Calculated properties

[r2SCAN] MgV3O4 (space group I4/mmm): heat of formation = -2.39 eV/atom
[r2SCAN] ε-niobium(III) nitride (space group P63/mmc): heat of formation = -1.33 eV/atom [experimental value: NbN (hexagonal): formation enthalpy = -55.9 kcal/mol, or -1.21 eV/atom (298 K)]
[r2SCAN] OSnTi2 (space group P63/mmc): heat of formation = -1.40 eV/atom
[HSEsol] Be3Ga8GeSi2B2As16 (space group P-4): heat of formation = -0.30 eV/atom
[r2SCAN] Ir2Si (space group P-62m): heat of formation = -0.34 eV/atom
[r2SCAN] Hf3OTa (space group Pm-3m): heat of formation = -1.08 eV/atom
[r2SCAN] O6PbTaY (space group P2/c): heat of formation = -2.68 eV/atom
[r2SCAN] AlGe2Ni9 (space group P4/mmm): heat of formation = -0.30 eV/atom